Al2Pd (110) surface (Fm-3m), 6.2 Å film by DFT-r2SCAN (remark: doubtful) → N(E) within ~0.2 eV of EF 0.610 states/eV per atom
Ag7Au4Sb (110) surface (C2/m), 11.2 Å film by r2SCAN+D3(BJ) → N(E) within ~0.2 eV of EF 0.258 states/eV per atom
Cu2NiFe (110) surface (P4mm), 5.3 Å film by DFT (LDA) → N(E) within ~0.2 eV of EF 0.777 states/eV per atom, spin polarization near EF -49.44 %, maximum local spin moment 2.982 μB
InPt8 (001) surface (I4/mmm), 7.9 Å film by DFT-HSE06 → N(E) within ~0.2 eV of EF 0.512 states/eV per atom
NiPdGe (10-10) surface (P-62m), 10.8 Å film by DFT-HSE06 → N(E) within ~0.2 eV of EF 0.261 states/eV per atom
Ag2LaCa2Ge2 (11-20) surface (R-3m), 4.6 Å film by DFT-HSE06 → N(E) within ~0.2 eV of EF 0.512 states/eV per atom
Ti3SiC (001) surface (Pnma), 17.6 Å film by HISS → N(E) within ~0.2 eV of EF 0.457 states/eV per atom
V (Im-3m), (111) surface, 3.4 Å film by DFT-HSE06 → N(E) within ~0.2 eV of EF 0.537 states/eV per atom
PtTa2S2Se4 (C2/m), sheet, 1 layer by r2SCAN+D3(BJ) → N(E) within ~0.2 eV of EF 0.146 states/eV per atom
CuPd3Pt2 (110) surface (P4/mmm), 3.9 Å film by vdW-DF3-opt2 (remark: doubtful) → N(E) within ~0.2 eV of EF 1.528 states/eV per atom
CoRh2, (0001) surface slab, about 13 Å thick ({111} on the underlying cubic axes), with Ir for the outermost Rh by DFT-r2SCAN → N(E) within ~0.2 eV of EF 0.996 states/eV per atom, spin polarization near EF -15.18 %, maximum local spin moment 2.059 μB
NiPt3Ta (C2/c) by DFT-r2SCAN → N(E) within ~0.2 eV of EF 0.836 states/eV per atom
ZrTiMoPd (F-43m), (110) surface, 9.1 Å film by r2SCAN+SOC → N(E) within ~0.2 eV of EF 0.767 states/eV per atom
GaTi3, (111) surface slab, about 9 Å thick, with Au for the outermost Ga by DFT-r2SCAN → N(E) within ~0.2 eV of EF 0.850 states/eV per atom, spin polarization near EF -1.49 %, maximum local spin moment 0.828 μB
Sc3PtZn3Si2 (P-62m), (10-10) surface, 5.6 Å film by HSE12s → N(E) within ~0.2 eV of EF 0.263 states/eV per atom
ZrSc2O (10-10) surface (P63/mmc), 13.6 Å film by r2SCAN+D3(BJ) → N(E) within ~0.2 eV of EF 0.916 states/eV per atom